DFT results

Al₆Zn₃La₂ [P31m], Zr_La center, 1/6 substitution
functional: r2SCAN+SOC
DOS near EF (about ±0.4 eV): 0.252 states/eV per atom

SnNbVS6 [P3m1], P substituting for S (site 5 of 6), 4.17% P
functional: rVV10
remark: doubtful: the cells may differ in a second way, such as a distortion that only some of them made, so their differences needn't come from the stated change
DOS near EF (about ±0.4 eV): 0.401 states/eV per atom
spin polarization near EF: 39.56 %
total spin moment ms of the cell: 4.124 Bohr magnetons
largest single-site spin moment (m_max): 1.199 Bohr magnetons

CoRuMoSi₃ [R3m]
functional: DFT (r2SCAN)
DOS near EF (about ±0.4 eV): 0.335 states/eV per atom

YSr₂S₃ [P3̄m1]
functional: rev-vdW-DF2
DOS near EF (about ±0.4 eV): 0.256 states/eV per atom

SrPd2Bi2 [P-1]
functional: rev-vdW-DF2
DOS near EF (about ±0.4 eV): 0.472 states/eV per atom

Co5NiS8 [F-43m]
functional: rev-vdW-DF2
DOS near EF (about ±0.4 eV): 0.650 states/eV per atom

Ag₃Te [C2/m], neutral Teᵢ center, 32-atom host supercell
functional: vdW-DF2
DOS near EF (about ±0.4 eV): 0.274 states/eV per atom

Ba₅Ge₂Bi [I4/mcm], neutral V_Ge center, 32-atom host supercell
functional: DFT (r2SCAN)
DOS near EF (about ±0.4 eV): 0.539 states/eV per atom

Zn₄FeSc₅ [P4/mmm], Cd_Zn center (next to 8 Sc and 6 Zn), 1/16 substitution
functional: r2SCAN+rVV10
DOS near EF (about ±0.4 eV): 0.691 states/eV per atom

Ga₂ZnCu₉ [P4/mmm], neutral Cu_Ga center, 48-atom host supercell
functional: DFT-PBEsol
DOS near EF (about ±0.4 eV): 0.297 states/eV per atom

PtTe [R-3m], Ru substituting for Pt, 1 in 14
functional: r2SCAN+rVV10
DOS near EF (about ±0.4 eV): 0.478 states/eV per atom

Hf2Ti2NiPd [Pmn21]
functional: DFT-PBEsol
DOS near EF (about ±0.4 eV): 1.059 states/eV per atom
energy of mixing ΔE_mix (reference states: HfTiNi and HfTiPd, both in space group Pnma): 6.865 meV per atom

AlWTi₂ [P4/mmm], neutral Al_W center, 32-atom host supercell
functional: HISS
DOS near EF (about ±0.4 eV): 0.386 states/eV per atom

InIr₄Sr₂Sb₃ [P4̄m2], neutral V_Ir center (site 3 of 3), 40-atom host supercell
functional: HSE12s
DOS near EF (about ±0.4 eV): 0.420 states/eV per atom

TiAl3-type Pd3In [I4/mmm], Pt substituting for Pd (site 1 of 2), 1 in 24
functional: DFT-PBEsol
DOS near EF (about ±0.4 eV): 0.593 states/eV per atom

Al₃Pd₂Nb₃ [P6̄2m]
functional: r2SCAN+SOC
DOS near EF (about ±0.4 eV): 0.554 states/eV per atom

Bi₂Sn₂Cu₃Au [P3m1], neutral V_Bi center (next to 3 Au and 3 Cu), 32-atom host supercell
functional: hybrid DFT (HSE06)
DOS near EF (about ±0.4 eV): 0.354 states/eV per atom

La2AgCu3As4 [C222], Ge substituting for As (site 2 of 3), 1 in 12
functional: HSEsol
DOS near EF (about ±0.4 eV): 0.138 states/eV per atom

wurtz-kesterite FeAg₂SiS₄
functional: DFT (r2SCAN)
DOS near EF (about ±0.4 eV): 0.098 states/eV per atom
spin polarization near EF: -98.40 %
largest single-site spin moment (m_max): 3.316 Bohr magnetons

IrGe4 [P3121], Pd substituting for Ge (site 1 of 3), 1 in 24
functional: DFT-PBEsol
DOS near EF (about ±0.4 eV): 0.311 states/eV per atom

Ni₃PdPt [C2/m]
functional: DFT (r2SCAN)
DOS near EF (about ±0.4 eV): 1.013 states/eV per atom
spin polarization near EF: -65.83 %
largest single-site spin moment (m_max): 0.945 Bohr magnetons

Y3TiGa12 [P4/mmm], neutral Ga interstitial, 32-atom cell
functional: AM05
DOS near EF (about ±0.4 eV): 0.409 states/eV per atom

Sc₅N₄ [R3̄m], neutral V_Sc center (site 3 of 3), 36-atom host supercell
functional: hybrid DFT (HSE06)
DOS near EF (about ±0.4 eV): 0.122 states/eV per atom

PdTa [P4/nmm], Zr_Ta center, 1/16 substitution
functional: r2SCAN+SOC
DOS near EF (about ±0.4 eV): 0.517 states/eV per atom

TaC [P6₃/mmc]
functional: DFT-PBEsol
DOS near EF (about ±0.4 eV): 0.432 states/eV per atom

CsCl-type InYb
functional: HISS
DOS near EF (about ±0.4 eV): 0.392 states/eV per atom

Si3C2Ge [Pmn21], neutral Si-on-Ge antisite, 24-atom cell
functional: hybrid DFT (HSE06)
DOS near EF (about ±0.4 eV): 0.088 states/eV per atom

Mn₂Nb [P6₃/mmc], neutral V_Mn center (site 2 of 2), 36-atom host supercell
functional: DFT (LDA)
DOS near EF (about ±0.4 eV): 1.432 states/eV per atom

InCdZn₂Zr₈C₄ [Imm2]
functional: N12
DOS near EF (about ±0.4 eV): 0.679 states/eV per atom

Ca3Ta3WN7Cl [R3m], far pair
functional: optB86b-vdW
DOS near EF (about ±0.4 eV): 0.296 states/eV per atom

TaCo2Ni [P4/mmm], neutral Co vacancy, 32-atom cell
functional: DFT (r2SCAN)
DOS near EF (about ±0.4 eV): 0.408 states/eV per atom
spin polarization near EF: -58.16 %
total spin moment ms of the cell: 5.858 Bohr magnetons
largest single-site spin moment (m_max): 0.774 Bohr magnetons

B8 AlP, Si_P center, dopant: Si, 4.17%
functional: optB86b-vdW
DOS near EF (about ±0.4 eV): 0.211 states/eV per atom